First-principles data

RbAuCl₃ in No. 12 / DFT-r2SCAN / density: 4.353 g/cm³ / mean distance to the nearest neighbour: 2.517 Å / lattice constant a: 12.16 Å / lattice constant b: 6.941 Å / lattice constant c: 8.079 Å / β of the conventional cell: 119.6 °
Ba₂SeS₃ in No. 1 / DFT-PBE / density: 4.021 g/cm³ / mean distance to the nearest neighbour: 2.529 Å / lattice constant a: 4.856 Å / lattice constant b: 5.264 Å / lattice constant c: 8.450 Å / mean distance from S to its nearest neighbour: 2.179 Å
NaLiAg2In4S8 in C2 / DFT-PBEsol / density: 4.133 g/cm³ / mean distance to the nearest neighbour: 2.481 Å / lattice constant a: 8.311 Å / lattice constant b: 11.17 Å / lattice constant c: 8.320 Å / β of the conventional cell: 90.03 °
MgSn₂O₅ in No. 63 / DFT (LDA) / density: 5.569 g/cm³ / mean distance to the nearest neighbour: 2.003 Å / lattice constant a: 3.917 Å / lattice constant b: 10.28 Å / lattice constant c: 10.12 Å / mean distance from Sn to its 6 nearest neighbours: 2.068 Å
Mg₆AgIn in No. 123 / DFT-PBE / density: 3.537 g/cm³ / mean distance to the nearest neighbour: 3.074 Å / mean distance from Ag to its 12 nearest neighbours: 3.084 Å
CuAg₃Cl₄ in No. 215 / DFT-PBE / density: 4.302 g/cm³ / mean distance to the nearest neighbour: 2.452 Å / lattice constant a: 5.889 Å / mean distance from Cu to its 4 nearest neighbours: 2.350 Å / mean distance from Ag to its 4 nearest neighbours: 2.623 Å
Li4AlGa3O8 in P1 / DFT-r2SCAN / density: 3.844 g/cm³ / mean distance to the nearest neighbour: 1.853 Å / lattice constant a: 4.980 Å / lattice constant b: 5.368 Å / lattice constant c: 6.333 Å / mean distance from Ga to its 4 nearest neighbours: 1.855 Å
K4HgAsP in R3m / DFT-PBEsol / density: 3.042 g/cm³ / mean distance to the nearest neighbour: 2.928 Å / lattice constant a: 5.661 Å / lattice constant c: 27.30 Å / mean distance from As to its nearest neighbour: 2.488 Å / mean distance from P to its nearest neighbour: 2.387 Å